DFT results

Crystal  Symmetry  System  Functional  Remark  ΔE$_f$ [eV]
YSc4In3N8  P2/m  neutral Sc vacancy (site 2 of 2), 32-atom cell, from the pure elements  r2SCAN  -  9.68
rhombohedral CuAlF$_6$  R$\bar{3}$  neutral vacancy on the copper sublattice, 32 atoms per supercell, pure elements as reference  PET-OMat-S (machine-learned potential)  -  8.47
MgRu6As4  P-6m2  neutral Mg-on-Ru antisite (4-fold site), 33-atom cell, from the pure elements  HSE06  doubtful: it includes the strain energy of another functional's geometry  -0.03
tetragonal Sr$_2$MgAg$_3$Al$_4$  P$\bar{4}$m2  neutral vacancy on the aluminum sublattice (site 3 of 3), 30 atoms per supercell, pure elements as reference  PBEsol  -  0.32
trigonal Nb$_3$Mo$_3$Al$_2$C$_4$  P3m1  neutral interstitial aluminum, 48 atoms per supercell, pure elements as reference  HSE06  doubtful: it includes the strain energy of another functional's geometry  2.46
monoclinic Au$_3$GaAl$_2$  P2$_1$/m  neutral vacancy on the gold sublattice (next to 3 Al, 3 Au and 3 Ga), 24 atoms per supercell, pure elements as reference  r2SCAN  -  1.04
monoclinic CuCdAlS$_3$  Cm  neutral vacancy on the aluminum sublattice, 36 atoms per supercell, pure elements as reference  optB88-vdW  doubtful: it includes the strain energy of another functional's geometry  4.27
Ba2ZrFeO6  I4/mmm  neutral N interstitial, 30-atom cell, from the pure elements  GAM  doubtful: it includes the strain energy of another functional's geometry  3.64